{"compound": "the reaction NH3* → NH2* + H* on Si-terminated NbSi2(10-12) precovered with 5.9 N per nm²", "system": "1.53 nm² cell", "method": "harmonic transition-state theory on optB88-vdW//rev-vdW-DF2", "remark": "the same calculation in rev-vdW-DF2 missed its lab check on clean surfaces' barriers; the surface itself rearranges; the layer rearranges into a lower form than its reference; an adsorbed state may be short-lived; the layer has a lower arrangement that the search missed; counts from the reactant's rearranged layer; the top may be too high, as its layer is in a higher form than the reactant's", "decadic logarithm of the forward rate coefficient in s⁻¹ at 200 °C": 1.6, "decadic logarithm of the forward rate coefficient in s⁻¹ at 300 °C": 3.4, "decadic logarithm of the forward rate coefficient in s⁻¹ at 400 °C": 4.7}
{"compound": "amorphous Ga-Zn mixed oxide with a molar Ga-to-Zn ratio of 1:2", "system": "Zn atom (bonded to 4 O at 1.90 to 2.00 Å), defect-free, quenched sample 7", "method": "HSE06 on r²SCAN geometries", "remark": "such values missed their lab check; a learned potential made the glass", "nuclear quadrupole coupling constant C_Q of ⁶⁷Zn [MHz]": 15.1}
{"compound": "amorphous In-Ga-Zn oxide (In:Ga:Zn = 2:3:1)", "system": "O atom (bonded to 1 In and 2 Zn at 1.86 to 2.06 Å), defect-free, quenched sample 3", "method": "HSE06 on r²SCAN geometries", "remark": "such values missed their lab check; a learned potential made the glass", "C_Q(¹⁷O) [MHz]": 4.85}
{"compound": "O vacancy near the interface of a-Al₂O₃ on ML WSe₂", "system": "2.1 Å into the amorphous Al2O3 from interface 2, at a site bonded to 3 Al, Fermi level at the VBM of monolayer WSe2, against O2 molecules", "method": "HSE06+D3(BJ)", "remark": "one site in one model; not checked against measurements", "formation energy of the defect with charge q = +1 [eV]": 7.42, "formation energy of the defect with charge q = 0 [eV]": 7.02}